Formula & Case & Functional & Remark & Result \\
\hline
am-Ga2O3 & Ga atom (neighbours O at 1.86, 1.88, 1.95 and 2.17 Å; H at 1.67 Å; nearest metal Ga at 2.94 Å; 1.67 Å from the defect) at an O vacancy holding one H (charge -1; as H on metal; the missing O was bonded to 3 Ga; nearest metals Ga at 1.9 Å, Ga at 2.0 Å, Ga at 2.2 Å, Ga at 3.0 Å and Ga at 3.2 Å) & HSE06 on r²SCAN geometries & such values missed their lab check; a learned potential made the glass; metals trap two of the electrons & quadrupole coupling C_Q of ⁷¹Ga -15.6 MHz; field-gradient asymmetry η 0.67 \\
a-Ga-Zn-O (cation ratio Ga:Zn = 2:1) & Ga atom (bonded to 4 O; 3.97 Å from the defect) at an O vacancy with two H 3.4 and 5.8 Å away (charge +2; as one H on metal and a hydroxyl; the missing O was bonded to 2 Ga and 1 Zn; the metals nearest to the vacant site are Ga at 1.7 Å, Ga at 2.0 Å, Zn at 2.2 Å, Ga at 3.3 Å and Zn at 3.4 Å) & r2SCAN & such values missed their lab check; a learned potential made the glass; includes a lasting rearrangement of the glass & quadrupole coupling C_Q of ⁷¹Ga 17.8 MHz; field-gradient asymmetry η 0.36 \\
amorphous In-Ga oxide (In:Ga = 1:5) & Ga atom (bonded to 5 O; 2.59 Å from the defect) at interstitial H (charge -1; as a hydroxyl; nearest metals Ga at 2.5 Å, Ga at 2.5 Å, Ga at 2.6 Å, Ga at 2.6 Å and Ga at 3.0 Å) & LAK on r²SCAN geometries & such values missed their lab check; a learned potential made the glass; metals trap two of the electrons, and in HSE06 such forms are almost never as stable as charge +1 & quadrupole coupling C_Q of ⁷¹Ga -16.8 MHz \\
a-Ga-Zn-O (cation ratio Ga:Zn = 5:1) & Ga atom (bonded to 4 O; 3.38 Å from the defect) at interstitial H (charge +1; as a hydroxyl; nearest metals Ga at 2.3 Å, Ga at 2.3 Å, Ga at 2.5 Å, Ga at 3.3 Å and Ga at 3.3 Å) & LAK on r²SCAN geometries & such values missed their lab check; a learned potential made the glass & quadrupole coupling C_Q of ⁷¹Ga 19.0 MHz \\
amorphous In-Ga oxide (In:Ga = 1:2) & Ga atom (bonded to 5 O at 1.87 to 2.09 Å), defect-free, quenched sample 4 & r2SCAN & such values missed their lab check; a learned potential made the glass & quadrupole coupling C_Q of ⁷¹Ga 9.8 MHz; field-gradient asymmetry η 0.76 \\
In-Ga-Zn oxide (amorphous, 1:4:1 metal atomic ratio) & Ga atom (bonded to 5 O at 1.88 to 1.99 Å), defect-free, quenched sample 8 & HSE06 on r²SCAN geometries & such values missed their lab check; a learned potential made the glass & quadrupole coupling C_Q of ⁷¹Ga 13.7 MHz \\
amorphous In-Ga-Zn oxide (In:Ga:Zn = 2:3:1) & Ga atom (bonded to 4 O; 2.57 Å from the defect) at an O vacancy holding two H (charge +2; as one H on metal and a hydroxyl; the missing O was bonded to 2 In and 1 Ga; nearest metals Ga at 1.8 Å, In at 2.1 Å, In at 2.5 Å, Ga at 2.9 Å and Zn at 3.1 Å) & LAK on r²SCAN geometries & such values missed their lab check; a learned potential made the glass & quadrupole coupling C_Q of ⁷¹Ga -10.7 MHz \\